Relaxed structures from a DFT study of these cases:
- MoO2Cl2 adsorbed on a full inhibitor layer of 1-octanethiol (bound by OctSH → C8H17S* + ½ H2; 5.6 per nm²) on bare TiN(100)
- the reaction MoO2Cl2 → MoO2Cl* + Cl* at a full inhibitor layer of 1-octanethiol (bound by OctSH → C8H17S* + ½ H2; 5.6 per nm²) on bare TiN(100)
- the reaction [C8H17S]* + MoO2Cl2 → Cl* + [C8H17S]MoO2Cl at a full inhibitor layer of 1-octanethiol (bound by OctSH → C8H17S* + ½ H2; 5.6 per nm²) on bare TiN(100)
- MoO2Cl2 adsorbed on a full inhibitor layer of 1-octanethiol (bound by OctSH → C8H17S* + ½ H2; 5.6 per nm²), less one molecule per cell, on bare TiN(100)
- the reaction [C8H17S]* + MoO2Cl2 → Cl* + [C8H17S]MoO2Cl* at a full inhibitor layer of 1-octanethiol (bound by OctSH → C8H17S* + ½ H2; 5.6 per nm²), less one molecule per cell, on bare TiN(100)

They can include metastable forms and reference structures, such as a clean host or a free molecule. Learned potentials proposed many of the starting structures, and made any amorphous part.

A slab (C64ClH136N80S8Ti80), relaxed in r2SCAN+rVV10 with the first 80 atoms held:
369
Lattice="13.3585 0 0 0 13.3585 0 0 0 35" pbc="T T F"
N 0 0 6
N 6.679 0 6
Ti 4.676 0.668 6
Ti 11.355 0.668 6
N 2.672 1.336 6
N 9.351 1.336 6
Ti 0.668 2.004 6
Ti 7.347 2.004 6
N 5.343 2.672 6
N 12.023 2.672 6
Ti 3.34 3.34 6
Ti 10.019 3.34 6
N 1.336 4.008 6
N 8.015 4.008 6
Ti 6.011 4.676 6
Ti 12.691 4.676 6
N 4.008 5.343 6
N 10.687 5.343 6
Ti 2.004 6.011 6
Ti 8.683 6.011 6
N 0 6.679 6
N 6.679 6.679 6
Ti 4.676 7.347 6
Ti 11.355 7.347 6
N 2.672 8.015 6
N 9.351 8.015 6
Ti 0.668 8.683 6
Ti 7.347 8.683 6
N 5.343 9.351 6
N 12.023 9.351 6
Ti 3.34 10.019 6
Ti 10.019 10.019 6
N 1.336 10.687 6
N 8.015 10.687 6
Ti 6.011 11.355 6
Ti 12.691 11.355 6
N 4.008 12.023 6
N 10.687 12.023 6
Ti 2.004 12.691 6
Ti 8.683 12.691 6
Ti 0 0 8.112
Ti 6.679 0 8.112
N 4.676 0.668 8.112
N 11.355 0.668 8.112
Ti 2.672 1.336 8.112
Ti 9.351 1.336 8.112
N 0.668 2.004 8.112
N 7.347 2.004 8.112
Ti 5.343 2.672 8.112
Ti 12.023 2.672 8.112
N 3.34 3.34 8.112
N 10.019 3.34 8.112
Ti 1.336 4.008 8.112
Ti 8.015 4.008 8.112
N 6.011 4.676 8.112
N 12.691 4.676 8.112
Ti 4.008 5.343 8.112
Ti 10.687 5.343 8.112
N 2.004 6.011 8.112
N 8.683 6.011 8.112
Ti 0 6.679 8.112
Ti 6.679 6.679 8.112
N 4.676 7.347 8.112
N 11.355 7.347 8.112
Ti 2.672 8.015 8.112
Ti 9.351 8.015 8.112
N 0.668 8.683 8.112
N 7.347 8.683 8.112
Ti 5.343 9.351 8.112
Ti 12.023 9.351 8.112
N 3.34 10.019 8.112
N 10.019 10.019 8.112
Ti 1.336 10.687 8.112
Ti 8.015 10.687 8.112
N 6.011 11.355 8.112
N 12.691 11.355 8.112
Ti 4.008 12.023 8.112
Ti 10.687 12.023 8.112
N 2.004 12.691 8.112
N 8.683 12.691 8.112
Ti 4.676 0.667 10.216
Ti 11.359 0.67 10.229
Ti 0.651 1.999 10.233
Ti 7.361 1.98 10.245
N 5.346 2.672 10.237
Ti 10 3.328 10.241
Ti 3.326 3.362 10.208
Ti 6.009 4.683 10.217
Ti 12.704 4.683 10.227
Ti 1.988 6.021 10.238
Ti 8.698 6.005 10.233
Ti 4.677 7.33 10.206
Ti 11.34 7.342 10.24
Ti 0.685 8.69 10.227
Ti 7.355 8.659 10.221
N 5.343 9.353 10.24
Ti 3.319 10.013 10.237
Ti 10.03 10.03 10.233
Ti 12.689 11.344 10.24
Ti 6.041 11.371 10.22
N 4.015 12.018 10.24
Ti 2.005 12.712 10.205
Ti 8.662 12.684 10.239
N 6.673 0.002 10.27
N 9.352 1.321 10.282
N 2.668 1.354 10.26
N 12.014 2.681 10.271
N 1.333 4.005 10.266
N 8.007 4.002 10.273
N 10.69 5.33 10.272
N 3.997 5.353 10.26
N 6.687 6.666 10.26
N 13.351 6.692 10.273
N 2.679 8.012 10.272
N 9.351 8.02 10.272
N 12.029 9.342 10.271
N 1.336 10.698 10.271
N 8.02 10.673 10.265
N 10.684 12.028 10.275
N 0.001 13.35 10.268
N 11.42 0.697 12.241
Ti 5.344 2.671 12.222
N 3.39 3.381 12.232
N 4.733 7.361 12.245
Ti 5.343 9.343 12.221
Ti 4.025 12.034 12.236
N 2.076 12.746 12.214
N 4.644 0.69 12.295
N 0.609 1.974 12.3
N 9.944 3.293 12.298
N 5.941 4.651 12.252
N 12.751 4.707 12.255
N 1.944 5.987 12.305
N 8.736 6.035 12.286
N 11.286 7.31 12.289
N 7.288 8.63 12.262
N 0.743 8.721 12.272
N 10.083 10.043 12.276
N 6.008 11.322 12.344
N 12.637 11.323 12.31
N 8.616 12.645 12.295
Ti 9.343 1.3 12.386
Ti 2.662 1.379 12.368
N 7.343 2.005 12.401
Ti 12.015 2.692 12.374
Ti 1.357 3.985 12.379
Ti 8.007 4.009 12.383
Ti 10.698 5.325 12.376
Ti 3.984 5.393 12.369
Ti 6.696 6.623 12.365
Ti 13.354 6.706 12.374
Ti 2.695 8.008 12.397
Ti 9.327 8.047 12.369
Ti 12.042 9.333 12.381
N 3.353 10.025 12.398
Ti 1.356 10.709 12.375
Ti 8.015 10.674 12.37
Ti 10.696 12.037 12.386
Ti 0.029 13.335 12.373
Ti 6.655 13.345 12.465
S 10.386 0.118 14.512
S 2.286 2.802 14.511
S 11.589 4.148 14.508
S 7.477 5.332 14.531
S 12.861 8.157 14.521
S 8.777 9.579 14.512
S 1.053 12.159 14.465
S 3.568 6.856 14.554
H 5.416 4.091 14.756
Cl 6.206 13.327 14.774
H 6.689 8.445 14.944
H 10.845 6.951 15.107
H 0.362 1.498 15.168
H 9.656 2.862 15.161
H 1.577 5.637 15.186
H 12.554 10.829 15.233
H 8.531 12.189 15.337
C 6.169 4.475 15.461
C 7.371 9.061 15.545
C 11.542 7.602 15.649
C 1.046 2.18 15.687
H 7.246 2.626 15.692
C 10.331 3.552 15.678
C 2.277 6.291 15.718
C 13.284 11.489 15.711
C 9.256 12.862 15.793
H 10.984 8.495 15.945
H 6.831 9.963 15.852
H 0.459 3.043 16.009
H 9.738 4.42 15.978
H 1.721 7.18 16.025
H 5.656 5.223 16.07
H 12.736 12.333 16.132
H 8.699 0.367 16.165
C 6.721 3.352 16.323
H 1.189 9.87 16.336
H 4.913 2.187 16.408
H 8.478 7.435 16.365
H 2.254 0.611 16.522
H 10.463 11.254 16.54
H 11.456 1.953 16.566
H 3.387 4.672 16.593
H 12.584 5.955 16.552
C 7.868 8.263 16.739
C 0.715 10.752 16.782
C 1.708 1.493 16.873
C 10.971 2.883 16.884
C 2.873 5.58 16.926
C 12.114 6.892 16.868
H 6.019 7.192 16.941
C 9.989 12.164 16.924
H 7.463 3.764 17.015
C 5.63 2.633 17.108
H 1.525 11.398 17.14
H 2.452 2.169 17.31
H 11.764 3.532 17.276
H 12.907 7.51 17.302
H 10.793 12.806 17.304
H 6.772 0.843 17.422
H 3.63 6.228 17.384
H 8.528 8.89 17.35
H 13.303 0.426 17.517
H 1.084 4.536 17.538
H 10.26 5.992 17.515
H 9.16 1.96 17.61
C 6.744 7.693 17.594
H 12.38 9.7 17.594
H 5.07 3.361 17.708
H 8.213 11.206 17.674
C 0.696 1.1 17.945
C 11.058 6.618 17.934
C 6.189 1.551 18.022
C 9.965 2.598 17.993
C 1.824 5.218 17.976
C 13.193 10.346 17.951
H 4.394 0.369 18.071
H 7.897 5.962 18.097
H 6.195 8.503 18.093
C 9.041 11.813 18.063
H 10.576 7.564 18.22
H 0.146 1.993 18.264
H 9.486 3.54 18.294
H 1.269 6.119 18.265
H 12.705 11.239 18.359
H 8.583 12.733 18.448
C 7.276 6.702 18.621
H 6.887 2.005 18.738
H 5.511 5.488 18.677
H 1.023 8.703 18.686
C 5.111 0.795 18.783
H 10.176 10.149 18.824
H 1.86 12.89 18.85
H 11.032 0.979 18.928
H 3.003 3.693 18.939
H 12.073 4.984 18.903
C 0.593 9.64 19.065
H 6.13 12.274 19.055
C 1.336 0.444 19.16
C 10.593 1.943 19.214
C 2.428 4.584 19.224
C 11.632 5.951 19.177
C 9.731 11.079 19.202
H 7.949 7.216 19.32
H 4.542 1.503 19.4
C 6.191 5.966 19.393
H 1.446 10.259 19.375
H 2.11 1.109 19.562
H 11.432 2.56 19.566
H 12.463 6.557 19.56
H 10.572 11.686 19.562
H 3.152 5.281 19.664
C 5.659 13.047 19.675
H 0.678 3.491 19.846
H 7.378 4.214 19.762
H 9.766 5.156 19.909
H 12.186 8.787 19.944
H 3.814 11.976 19.933
H 12.916 12.809 19.871
H 8.753 1.147 19.999
H 5.582 6.684 19.959
H 7.989 10.119 20.023
C 0.341 0.112 20.264
H 6.459 0.095 20.31
H 4.985 3.674 20.28
C 1.397 4.2 20.278
C 6.741 4.902 20.335
C 10.611 5.745 20.288
C 13.067 9.355 20.269
C 9.61 1.732 20.358
C 8.806 10.767 20.369
H 13.184 1.03 20.569
H 0.812 5.087 20.553
H 10.189 6.718 20.577
C 4.594 12.419 20.562
H 9.203 2.703 20.668
H 12.678 10.305 20.658
H 8.33 11.696 20.71
C 5.65 4.105 21.036
H 0.766 7.634 21.018
H 5.609 10.542 20.974
H 7.396 5.371 21.08
H 4.102 13.213 21.135
H 10.618 0.053 21.247
H 11.598 4.083 21.235
H 9.962 9.158 21.212
H 1.449 11.873 21.191
H 6.789 2.288 21.347
H 2.607 2.716 21.273
C 0.403 8.601 21.393
C 2.004 3.595 21.539
C 11.193 5.062 21.517
C 9.523 10.109 21.538
C 5.143 11.369 21.517
C 0.983 12.823 21.484
C 10.226 1.03 21.56
H 5.03 4.789 21.627
H 1.297 9.155 21.71
H 1.8 0.102 21.843
H 10.371 10.741 21.835
H 11.096 1.602 21.91
C 6.188 2.995 21.925
H 12.051 5.642 21.881
H 2.702 4.313 21.986
H 0.262 2.483 22.128
H 4.358 10.953 22.151
H 5.907 11.799 22.17
H 9.349 4.281 22.295
H 11.949 7.848 22.259
H 12.523 11.974 22.257
H 8.369 0.296 22.352
H 5.379 2.434 22.4
H 7.805 9.209 22.466
C 0.961 3.198 22.576
C 12.852 8.372 22.593
C 0.006 12.575 22.625
C 9.253 0.834 22.716
H 6.826 3.397 22.718
C 10.192 4.886 22.651
C 8.631 9.871 22.749
H 0.361 4.076 22.837
H 12.931 0.171 22.942
H 9.77 5.863 22.916
H 12.509 9.341 22.974
H 8.17 10.82 23.046
H 8.893 1.812 23.054
H 0.497 6.606 23.354
H 1.078 10.919 23.523
H 2.172 1.72 23.604
H 11.225 3.257 23.642
H 10.216 12.449 23.574
C 0.164 7.586 23.71
H 9.849 8.326 23.664
C 1.569 2.602 23.837
C 0.649 11.881 23.816
C 9.87 0.079 23.885
C 10.806 4.237 23.884
C 9.39 9.281 23.93
H 1.043 8.113 24.088
H 10.194 9.949 24.248
H 1.455 12.489 24.234
H 10.735 0.617 24.285
H 2.22 3.323 24.337
H 11.618 4.85 24.283
H 0.799 2.298 24.551
H 12.845 7.422 24.551
H 13.285 11.694 24.613
H 10.07 4.098 24.678
H 9.157 13.301 24.701
H 8.737 9.113 24.788

A molecule (C8ClH17MoO2S), relaxed in r2SCAN+rVV10:
30
C8ClH17MoO2S
C -1.135 -2.574 4.424
C -1.527 -2.268 2.985
C -0.489 -1.423 2.258
C -0.869 -1.107 0.817
C 0.172 -0.266 0.091
C -0.219 0.06 -1.345
C 0.84 0.888 -2.065
C 0.404 1.248 -3.474
S 1.68 2.125 -4.467
H -1.889 -3.181 4.926
H -1.012 -1.653 4.999
H -0.188 -3.117 4.465
H -1.677 -3.204 2.436
H -2.491 -1.747 2.967
H 0.477 -1.943 2.273
H -0.336 -0.486 2.807
H -1.832 -0.583 0.803
H -1.025 -2.044 0.27
H 1.134 -0.791 0.095
H 0.333 0.669 0.642
H -0.392 -0.87 -1.898
H -1.171 0.603 -1.349
H 1.03 1.802 -1.492
H 1.787 0.34 -2.101
H -0.486 1.879 -3.468
H 0.186 0.35 -4.057
Mo 2.033 4.005 -3.197
O 0.539 4.439 -2.543
O 2.574 5.194 -4.258
Cl 3.55 3.656 -1.544
